Computed values

With HISS, we obtain for Sr substituting for Hf (Sr_Hf) in baddeleyite-type HfO2 (net spin moment: 1 μB for charge -1, 0 μB for charge -2) (remark: one charge is never the lowest (negative U); the host also self-traps holes; from an extrapolated curve; such barriers missed their lab check, and real ones can be far lower) a classical barrier to hole trapping by the defect in charge state -2, from configuration-coordinate curves of 0.00 eV.